{"compound": "intermetallic TmPt2Al", "space_group": "Fm-3m, no. 225", "system": "element: Al", "method": "DFT-r2SCAN", "average Al 2p3/2 screening shift [eV]": 0.24}